First-principles data

Task: estimate the DFT-PBE result for a neutral Br interstitial in CsGeBr2I (Pm) (30-atom cell, from the pure elements) (remark: doubtful: it includes the strain energy of another functional's geometry).
Answer: formation energy E$_f$ 0.05 eV

Q: What does DFT-PBE give for As replacing Ge (As$_{\mathrm{Ge}}$) (site 4 of 7) in Ge$_7$Si$_2$Sn (Cm) (1-in-21 replacement)?
A: The density of states within about 0.4 eV of the Fermi energy is 0.155 states/eV per atom.

Q: What does DFT-PBE give for O$_4$SiSn (P2$_1$) (remark: doubtful: it includes the strain energy of another functional's geometry)?
A: The ΔH$_f$ is -2.00 eV/atom.

Q: What does DFT-r2SCAN give for the (110) surface of Ru2GeSi (P4/mmm) (6.3 Å film)?
A: The density of states within about 0.2 eV of the Fermi energy is 0.501 states/eV per atom.

Q: What does WC give for hexagonal rhenium diboride (P6$_3$/mmc)?
A: The density of states within about 0.4 eV of the Fermi energy is 0.223 states/eV per atom.

Q: What does LAK give for Ge$_2$SSe (P2$_1$/m)?
A: The average electron effective mass is 0.32 mₑ.

Q: What does DFT-PBE give for the (11-20) surface of Ga2PSb (R-3m) (5.6 Å film)?
A: The surface energy is 0.51 J m⁻².

Task: estimate the DFT-PBEsol result for AlGaInN$_3$ (Cm) (remark: doubtful).
Answer: harmonic mean of the directional hole effective masses 0.385 mₑ

Q: What does DFT-r2SCAN give for KNaO$_3$Te (P3)?
A: The density is 3.710 g cm⁻³, the mean nearest-neighbour distance is 2.092 angstrom, the lattice parameter a is 6.047 angstrom, the c-axis length is 6.720 angstrom, the average distance between K and its 6 nearest neighbours is 2.761 angstrom and the average distance between Na and its 6 nearest neighbours is 2.680 angstrom.

Q: What does DFT-PBEsol give for the (110) surface of CuSnZn (Fmmm) (film 6.8 angstroms in thickness) (remark: doubtful: it includes the strain energy of another functional's geometry)?
A: The surface energy is 1.03 J m⁻².

Task: estimate the DFT-PBE result for the (11-20) surface of AgF$_4$Y (R-3m) (film 7.9 angstroms in thickness).
Answer: calculated minimum direct band gap 2.738 eV

Task: estimate the PBEsol+D3(BJ) result for the (11-20) surface of GaAlInP3 (P3m1) (9.9 Å film).
Answer: CBM depth below vacuum 4.43 eV

Task: estimate the PET-OMat-S+D3(BJ) (machine-learned potential) result for Cd$_4$SeTe$_7$Zn$_4$ (Pm).
Answer: isotropic shear modulus μ (Hill approximation) 16.73 GPa and E$_{Hill}$ 44.61 GPa

Task: estimate the WC result for rock-salt TiN (Fm-3m).
Answer: density of states within about 0.2 eV of the Fermi energy 0.390 states/eV per atom and mean Fermi speed 7.508 10⁵ m/s

Q: What does DFT-PBEsol give for Ga$_2$SSb$_2$SeTe$_4$ (Imm2)?
A: The density is 6.402 g cm⁻³, the mean nearest-neighbour distance is 2.855 angstrom, the lattice parameter a is 4.097 angstrom, the b lattice parameter is 5.982 angstrom, the c-axis length is 21.26 angstrom and the average distance between Se and its 6 nearest neighbours is 3.053 angstrom.

Q: What does PET-OMAD-S+D3(BJ) (machine-learned potential) give for the (100) surface of CsRbSe (P4/nmm) (film 11.5 angstroms in thickness)?
A: The surface energy is 0.35 J m⁻².